First-principles data

Calculations on a Ga atom (bonded to 5 O; 2.92 Å from the defect) at interstitial H (charge +1; as a hydroxyl; nearest metals Ga at 2.3 Å, In at 2.6 Å, Ga at 2.8 Å, Ga at 2.8 Å and Ga at 2.9 Å) in amorphous InGaZnO_x (In/Ga/Zn molar ratio 1/2/1) with DFT (r2SCAN) (remark: such values missed their lab check; a learned potential made the glass) yield a NQCC C_Q for Ga-71 of -15.4 MHz and a quadrupolar asymmetry parameter η_Q of 0.39.
Calculations on a Ga atom (bonded to 4 O; 3.45 Å from the defect) at interstitial H (charge -1; as H on metal; nearest metals In at 2.0 Å, In at 2.0 Å, Ga at 2.6 Å, Zn at 3.2 Å and In at 3.3 Å) in amorphous In-Ga-Zn oxide (In:Ga:Zn = 2:3:1) with DFT (r2SCAN) (remark: such values missed their lab check; a learned potential made the glass; usually not the lowest form at this charge) yield a NQCC C_Q for Ga-71 of 9.6 MHz and a quadrupolar asymmetry parameter η_Q of 0.74.
With LAK on r²SCAN geometries, we obtain for a Ga atom (bonded to 4 O; 3.67 Å from the defect) at an O vacancy (charge +2; the missing O was bonded to 1 In, 1 Ga and 1 Zn; nearest metals In at 2.1 Å, Ga at 2.4 Å, Zn at 2.7 Å, Ga at 3.6 Å and Ga at 3.7 Å) in a-InGaZnO₄ obtained at a quenching rate of 3 K ps⁻¹ (remark: such values missed their lab check; a learned potential made the glass; includes a lasting rearrangement of the glass; the sign means little, as η is near 1) a NQCC C_Q for Ga-71 of -19.2 MHz.
Calculations on a Ga atom (with a share of the trapped electrons; neighbours O at 1.86, 1.87 and 1.89 Å; nearest metal In at 2.53 Å; 1.68 Å from the defect) at an O vacancy holding one H (charge -1; as H on metal; the missing O was bonded to 2 In and 1 Ga; nearest metals Ga at 1.7 Å, In at 1.8 Å, In at 2.2 Å, Ga at 3.1 Å and Ga at 3.4 Å) in amorphous In-Ga-Zn oxide (In:Ga:Zn = 3:2:1) with LAK on r²SCAN geometries (remark: such values missed their lab check; a learned potential made the glass; it may ionize in a larger cell; metals trap two of the electrons, and in HSE06 such forms are almost never as stable as charge +1) yield a NQCC C_Q for Ga-71 of -12.8 MHz and a quadrupolar asymmetry parameter η_Q of 0.22.
With r²SCAN with semicore states, we obtain for a Ga atom (bonded to 4 O at 1.85 to 1.91 Å) in amorphous InGaO_x (In/Ga = 1/5) (non-defective cell, melt-quench realization 8) (remark: such values missed their lab check; a learned potential made the glass) a NQCC C_Q for Ga-71 of 22.1 MHz.
With LAK on r²SCAN geometries, we obtain for a Ga atom (bonded to 4 O; 3.70 Å from the defect) at an O vacancy holding one H (charge -1; as H on metal; the missing O was bonded to 2 Ga and 1 Zn; nearest metals Ga at 1.4 Å, Ga at 1.8 Å, Zn at 2.8 Å, Ga at 3.2 Å and Ga at 3.3 Å) in amorphous GaZnO_x (Ga/Zn = 5/1) (remark: such values missed their lab check; a learned potential made the glass; metals trap two of the electrons) a NQCC C_Q for Ga-71 of 24.9 MHz.
Calculations on a Ga atom (bonded to 5 O; 3.59 Å from the defect) at an O vacancy (charge 0; the missing O was bonded to 2 In and 2 Ga; nearest metals Ga at 1.3 Å, In at 1.9 Å, In at 2.2 Å, Ga at 2.6 Å and Ga at 3.6 Å) in amorphous InGaO_x (In/Ga = 1/1) with HSE06 on r²SCAN geometries (remark: such values missed their lab check; a learned potential made the glass) yield a NQCC C_Q for Ga-71 of -21.1 MHz.
With r²SCAN with semicore states, we obtain for a Ga atom (bonded to 4 O at 1.80 to 1.90 Å) in amorphous GaZnO_x (Ga/Zn = 2/1) (non-defective cell, melt-quench realization 3) (remark: such values missed their lab check; a learned potential made the glass) a NQCC C_Q for Ga-71 of 17.7 MHz.
With HSE06 on r²SCAN geometries, we obtain for a Ga atom (bonded to 4 O; 2.50 Å from the defect) at interstitial H (charge -1; as a hydroxyl; nearest metals Ga at 2.5 Å, Zn at 2.5 Å, In at 3.0 Å, In at 3.0 Å and Ga at 3.0 Å) in amorphous In-Ga-Zn oxide (In:Ga:Zn = 1:3:6) (remark: such values missed their lab check; a learned potential made the glass; it may ionize in a larger cell; metals trap two of the electrons, and in HSE06 such forms are almost never as stable as charge +1) a NQCC C_Q for Ga-71 of -9.6 MHz.
Calculations on a Ga atom (bonded to 4 O; 2.94 Å from the defect) at an O vacancy (charge +2; the missing O was bonded to 3 In; nearest metals In at 2.3 Å, In at 2.6 Å, Ga at 2.9 Å, In at 3.3 Å and Ga at 3.4 Å) in amorphous In-Ga oxide (In:Ga = 2:1) with HSE06 on r²SCAN geometries (remark: such values missed their lab check; a learned potential made the glass) yield a NQCC C_Q for Ga-71 of 19.8 MHz.
Calculations on a Ga atom (bonded to 4 O; 3.37 Å from the defect) at an O vacancy with one H 2.3 Å away (charge -1; as H on metal; the missing O was bonded to 3 Ga; the metals nearest to the vacant site are Ga at 1.0 Å, Ga at 1.7 Å, Ga at 3.0 Å, Ga at 3.5 Å and Ga at 3.6 Å) in Ga₂O₃ in the amorphous state with LAK on r²SCAN geometries (remark: such values missed their lab check; a learned potential made the glass; metals trap two of the electrons; includes a lasting rearrangement of the glass; the sign means little, as η is near 1) yield a NQCC C_Q for Ga-71 of -17.8 MHz.
With HSE06 on r²SCAN geometries, we obtain for a Ga atom (bonded to 4 O; 2.47 Å from the defect) at interstitial H (charge -1; as a hydroxyl; nearest metals Ga at 2.5 Å, Ga at 2.7 Å, In at 2.7 Å, In at 2.7 Å and Zn at 2.8 Å) in amorphous In-Ga-Zn oxide (In:Ga:Zn = 1:4:1) (remark: such values missed their lab check; a learned potential made the glass; metals trap two of the electrons, and in HSE06 such forms are almost never as stable as charge +1; includes a lasting rearrangement of the glass) a NQCC C_Q for Ga-71 of 11.2 MHz.